- tetragonal ordered ZnSe₀.₅Te₀.₅ (I-42d): HSE formation energy -0.7 eV atom⁻¹
- Cu4BeZnGe2Se6Te2 (Pm): PET-MAD-S 1.6 (machine-learned potential) formation energy -0.4 eV atom⁻¹